DFT-PBEsol predicts that orthorhombic AlZn2Pd3 (space group Cmmm, orthorhombic) (with the lattice vectors of Cu3Zn2Al) has a lowest optical phonon at the zone centre (negative if imaginary) of 69.76 cm⁻¹. DFT (LDA) gives rock salt hafnium(III) nitride a density of states within about 0.4 eV of the Fermi level of 0.284 states/eV per atom. r2SCAN+D3(BJ) predicts that monoclinic AlIn3Te6 (space group Cm, monoclinic) has a volume of 32.7 Å³/atom. DFT-r2SCAN gives BaPtAl2 (space group R-3m) a resistivity times mean free path, ρλ (in the basal plane) of 10.28 10⁻¹⁶ Ω m² and a resistivity times mean free path, ρλ (along c) of 34.31 10⁻¹⁶ Ω m². DFT-HSE06 predicts that tetragonal Rh4MgCa3N4 (space group I4/mmm, tetragonal) has a bulk modulus of 116 GPa. HISS gives inverse spinel dicadmium stannate (space group Imma, orthorhombic) a calculated smallest direct gap of 2.812 eV. DFT-r2SCAN predicts that rhombohedral Na2GeTeO6 (space group R-3, rhombohedral) (with the lattice vectors of Na2TiTeO6) (remark: without LO-TO splitting) has a top optical phonon of 767 cm-1. rigid-ion Morse (force field) gives cubic dimagnesium silicate (space group Fd-3m, cubic) ([111] axis strained uniaxially by -3%) an energy relative to the unstrained cell of 7.398 meV/atom and a uniaxial stress, positive in tension of -8.057 GPa. DFT-r2SCAN gives trigonal Be2Mg2SSe3 (space group P3m1, trigonal) a volume of 20.8 Å³/atom. r2SCAN+D3(BJ) predicts that monoclinic BiIn2SbSe4Te2 (space group Cm, monoclinic) has a density of 6.571 g/cm³, a mean distance to the nearest neighbour of 2.832 Å, a lattice constant a of 21.00 Å, a lattice constant b of 4.086 Å, a lattice constant c of 7.075 Å and a β of the conventional cell of 109.7 °. DFT-HSE06 predicts that Pb2Zn5S5Te2 (space group R3m) has a mean electron mass of 0.81 m_e. PET-OMat-S+D3(BJ) (machine-learned potential) gives tetragonal sodium zinc arsenate (space group I-4, tetragonal) a volume of 15.1 Å³/atom. DFT-PBEsol gives cubic TaLi3Se4 (space group P-43m, cubic) a volume of 29.9 Å³/atom. DFT-PBEsol predicts that rhombohedral Al2Ga3In2P7 (space group R3m, rhombohedral) has a lowest optical phonon at the zone centre (negative if imaginary) of 38.19 cm⁻¹. DFT-r2SCAN predicts that orthorhombic MnBaN3 (space group Cmcm, orthorhombic) (remark: doubtful: the average over energy may be far from the value at the Fermi level itself, and can even change the other way) has a density of states within about 0.2 eV of the Fermi level of 0.431 states/eV per atom. DFT-PBEsol gives trigonal Al5ScN6 (space group P31m, trigonal) an elastic constant C33 of 276.8 GPa, an elastic constant C44 of 102.1 GPa, a Poisson's ratio (Hill average) of 0.283, a longitudinal speed of sound in a polycrystal of 9.796 km/s, a transverse speed of sound in a polycrystal of 5.385 km/s and an elastic Debye temperature of 803.5 K. BEEF-vdW gives orthorhombic Al3BP4 (space group Pmm2, orthorhombic) a calculated band gap of 1.21 eV. DFT-HSE06 gives tetragonal Ni2RhTa (space group P4/mmm, tetragonal) a density of states within about 0.2 eV of the Fermi level of 0.180 states/eV per atom and a mean Fermi velocity of 4.224 10⁵ m/s. DFT (LDA) predicts that cubic AlRu2Si (space group Fm-3m, cubic) ([110] axis strained uniaxially by +0.5%) has a density of states within about 0.2 eV of the Fermi level of 0.439 states/eV per atom and a mean Fermi velocity of 5.998 10⁵ m/s. DFT-PBEsol gives tetragonal Cu2KAs2 (space group I4/mmm, tetragonal) an energy of formation of -0.20 eV/atom. DFT (LDA) gives tetragonal calcium dihydride (space group P42/mnm, tetragonal) a calculated smallest direct gap of 2.306 eV. DFT-r2SCAN gives tetragonal Cu8Ru (space group I4/mmm, tetragonal) (under 6 GPa pressure) a density of states within about 0.2 eV of the Fermi level of 0.619 states/eV per atom. DFT-HSE06 gives Sr2CN2F2 (space group P-3m1) (+1% uniaxial strain along [1-100], other dimensions held) a lowest optical phonon at the zone centre (negative if imaginary) of 72.19 cm⁻¹. DFT-r2SCAN predicts that tetragonal ZnBaGe3 (space group I4mm, tetragonal) has a density of states within about 0.2 eV of the Fermi level of 0.284 states/eV per atom, a Drude plasma energy (mean over directions) of 5.988 eV, a Drude plasma energy (in the basal plane) of 7.203 eV, a resistivity times mean free path, ρλ (mean over directions) of 15.06 10⁻¹⁶ Ω m² and a resistivity times mean free path, ρλ (in the basal plane) of 10.71 10⁻¹⁶ Ω m².